DFT results

r2SCAN+rVV10 predicts that a rhombohedral LiPb (01-12)/tetragonal Pt2Si (101) stack has a work of separation of 1.92 J/m², a shortest distance across of 2.66 Å and a contact potential of -1.18 eV.
r2SCAN with HSE06 band edges predicts that a ScNi2Ga contact on diamond (111) (remark: this method failed its lab check) has an electron barrier of 4.03 eV and a hole barrier of 1.26 eV.
r2SCAN+rVV10 with HSE06 band edges predicts that Cd(0001) on YOF(0001) (rhombohedral oxyfluoride structure) has an electron barrier of 2.62 eV.
HSE06 gives MoSi2(110)/Si(001) interface with W substituted for Mo (incorporated dose: 1.12x10^14 at/cm2) (remark: an idealized interface; the same calculation in r2SCAN failed its lab check) a segregation energy (from the interior of MoSi2) of -0.04 eV and a shift of the electron barrier (doped less clean) of -0.01 eV.
r2SCAN+rVV10 with HSE06 band edges gives cubic Ir (110) on top of orthorhombic YCuS2 (001) (remark: this method failed a lab check: a barrier's change between two metals on one substrate) an electron barrier of 1.47 eV and a hole barrier of 1.18 eV.
r2SCAN+rVV10 gives an orthorhombic Mo2C (010)/cubic antiperovskite Na3OCl (100) stack (remark: this method failed a lab check: work of separation) a work of separation of 2.07 J/m².
dielectric-dependent PBE0 gives amorphous Ti0.6Y0.4O1.8 on GaN (remark: a learned potential made the glass) a computed insulator gap of 5.088 eV.
dielectric-dependent PBE0 gives amorphous Si0.6Mg0.4O1.6 on GaN (remark: a learned potential made the glass) a computed insulator gap of 8.004 eV.
In experiments on Ni on SiC (6H), the Schottky barrier for electrons is 1.5 eV ((0001) face, n-type, Si-face, as-deposited contact) and the Schottky barrier for holes is 1.62 eV (300 K, p-type, linear fit in T, I-V). r2SCAN with HSE06 band edges gives Ni on 6H-SiC(0001) (remark: this method failed its lab check) an electron barrier of 1.32 eV and a hole barrier of 1.59 eV.
r2SCAN gives a Sc3Si5 contact on GaP (110) an interface energy of 0.23 J/m².
r2SCAN+rVV10 with HSE06 band edges predicts that a cubic LiBr (110)/monoclinic As2S3 (010) junction has a valence offset (film less substrate) of -0.86 eV and a conduction offset (film less substrate) of 2.57 eV.
r2SCAN+rVV10 gives an antifluorite Ir2P (111)/rhombohedral YOF (0001) stack a shortest distance across of 2.53 Å and an interface dipole of 0.95 eV.
r2SCAN+rVV10 gives a cubic TaN (100)/tetragonal Ga2AsP (100) [zincblende (110)] stack a shortest distance across of 2.50 Å and an interface dipole of -1.92 eV.
r2SCAN+rVV10 with HSE06 band edges gives monolayer ZrSe2 on Ru(10-11) (remark: this method failed a lab check: a barrier's change between two contacts, against spectra) an electron barrier of 0.444 eV and a hole barrier of 0.598 eV.
r2SCAN+rVV10 with HSE06 band edges gives tetragonal NbAs (001) on top of quartz-type AlAsO4 (01-12) (remark: this method failed a lab check: a barrier's change between two metals on one substrate) an electron barrier of 0.76 eV and a hole barrier of 5.47 eV.
r2SCAN predicts that a V3Pd contact on c-BN (110) has an interface energy of 3.23 J/m².
r2SCAN predicts that a PbW electrode on a-ZrO2 (remark: a learned potential made the glass) has a work function of the parted electrode of 3.982 eV and a unrelaxed work of separation of 0.225 J/m².
r2SCAN+rVV10 gives a cubic ScPd3 (100)/anti-ThCr2Si2-type Gd2BiO2 (001) stack a work of separation of 3.35 J/m², a shortest distance across of 3.02 Å and a contact potential of 0.87 eV.
r2SCAN+rVV10 gives a cubic CaO (100)/rhombohedral LiTaO3 (11-20) stack a work of separation of 1.02 J/m², a shortest distance across of 1.85 Å and an interface dipole of -1.45 eV.
r2SCAN with HSE06 band edges predicts that an Ag3Sn contact on ZnO (000-1) (remark: this method failed its lab check) has an electron barrier of 0.47 eV and a hole barrier of 2.03 eV.
r2SCAN+rVV10 predicts that an orthorhombic SrSi6N8 (100)/cubic BaZrO3 (100) stack has a work of separation of 1.90 J/m², a shortest distance across of 1.62 Å and an interface dipole of 1.60 eV.
r2SCAN+rVV10 predicts that a rhombohedral YOF (0001)/cubic TaC (100) stack (remark: an idealized interface; this method failed its lab check) has an inverse interface capacitance with relaxed ions of 0.4 m²/F and an added equivalent oxide thickness with relaxed ions of 0.1 Å.
r2SCAN gives Zr2Ag on InGaAs2(001) an interface energy of -0.82 J/m².
r2SCAN+rVV10 predicts that a cubic RuAl (100)/monoclinic B4C (010) stack (remark: this method failed a lab check: work of separation) has a work of separation of 5.69 J/m².